Simulation summary

r2SCAN predicts that a Be_{Si} center in 4H-SiC (4H polytype, charge -2, C3v symmetry, atom: the defect's Be, with 4 C as neighbours) has an on-site force constant along the stiffest axis (all other atoms fixed) of 10.4 eV/Å², an on-site force constant along the intermediate principal axis (all other atoms fixed) of 10.3 eV/Å² and an on-site force constant along the softest direction (all other atoms fixed) of 10.0 eV/Å².
r2SCAN predicts that B_{Al}–v_{N} in AlN (charge -1, C1 symmetry, atom: the defect's B, with 2 N and 2 Al as neighbours) has an on-site force constant along the stiffest axis (all other atoms fixed) of 20.1 eV/Å², an on-site force constant along the intermediate principal axis (all other atoms fixed) of 19.5 eV/Å² and an on-site force constant along the softest direction (all other atoms fixed) of 10.9 eV/Å².